BEEF-vdW (VASP, free layers: 2, k points: 12, layers: 4) run on O2 on Rh(111) with 3/8 ML of preadsorbed O away from the pair finished: Ea for O2 dissociation = 0.00 eV, E_ads(O2, dissociative) = -1.96 eV, work function of the surface before the arrival of O2 = 6.29 eV